{"formula": "silver tetraiodozincate (Ag₂ZnI₄)", "sg": "I4̄2m, No. 121", "xc": "a fit to the RPA's screening (on r2SCAN's bands)", "inverse screening length μ [Å⁻¹]": 1.15}
{"formula": "magnesium indium sulfide (MgIn₂S₄)", "sg": "I4̄2m, No. 121", "xc": "a fit to the RPA's screening (on r2SCAN's bands)", "inverse screening length μ [Å⁻¹]": 1.20}